AlMgPtRu (F-43m, cubic) by r2SCAN => E_f -0.75 eV per atom
B2Hf2Ni (Cmmm, orthorhombic) by r2SCAN => E_f -0.75 eV per atom
MgNiO3 (Pnma, orthorhombic) by r²SCAN+U => E_f -1.57 eV per atom
AlGe (Cmc21, orthorhombic) by r2SCAN => E_f 0.07 eV per atom
BaGe2InS6 (C2/c, monoclinic) by r²SCAN+rVV10 => E_f -0.87 eV per atom
CuLaSSe2Sn (Cmcm, orthorhombic) by r2SCAN => E_f -1.13 eV per atom
C26H24N2O10S2Zn (P-1, triclinic) by r²SCAN+rVV10 => E_f -0.35 eV per atom
Y2Fe3Al14 (P63/mmc) by r2SCAN => E_f -0.34 eV per atom
C10H16Cl2N4 (C2/c) by r²SCAN+rVV10 => E_f -0.20 eV per atom
La4PtAg (F-43m) by r2SCAN => E_f -0.54 eV per atom
Ba2MgNbO6 (Fm-3m, cubic) by r2SCAN => E_f -2.94 eV per atom
C2H6N3O4PS (Cc, monoclinic) by r²SCAN+rVV10 => E_f -0.78 eV per atom
CsO8Te3Y (R-3, rhombohedral) by r2SCAN => E_f -1.82 eV per atom
Ca2Ag2Si (Immm) by r2SCAN => E_f -0.34 eV per atom
Er5Mg24 (I-43m, cubic) by r2SCAN => E_f -0.05 eV per atom
NbRu4Sc3 (I4/mmm, tetragonal) by r2SCAN => E_f -0.62 eV per atom